First-principles data

compound, case, theory, remark, result
"bare NiSi(010), in the setting Pnma, whose b is the shortest axis", "surface Ni atom (bonded to 4 Si, and to F of the adsorbate; 0.2 Å above the adsorbate-free surface's top heavy atom) beside reacted MoF6 (split into F4Mo (on Ni and Si) and 2 × F (on Si)), coverage 0.89 per nm²", PBEsol ΔSCF on r2SCAN+rVV10 geometries, "its lab check passed, but had no case like this; the thin slab distorts; the surface is metastable, as it has a lower form; its calibration, in a metal, may not carry over; other products may be lower", "EB(Ni 2p3/2) (EF = 0, calibrated to one experimental line) 853.06 eV"
"bare, unpassivated (110) NiAl", "surface Ni atom (bonded to 6 Al and 4 Ni, and to Cl of the adsorbate; 0.2 Å below the adsorbate-free surface's top heavy atom; one of 2 alike) beside reacted SiHCl3 (split into Cl2HSi (on Ni) and Cl (on Al and Ni)), surface coverage 1.08 nm⁻²", r2SCAN ΔSCF on r2SCAN+rVV10 geometries, "its lab check passed, but had no case like this; other products may be lower", "EB(Ni 2p3/2) (EF = 0, calibrated to one experimental line) 852.45 eV; nickel 2p3/2 core-electron binding energy shift (ΔCEBE) from the same level in the substrate -0.42 eV; ΔBE_initial(Ni 2p3/2) vs. substrate peak -0.37 eV; core-hole screening contribution to the Ni 2p3/2 BE shift relative to the substrate signal -0.05 eV"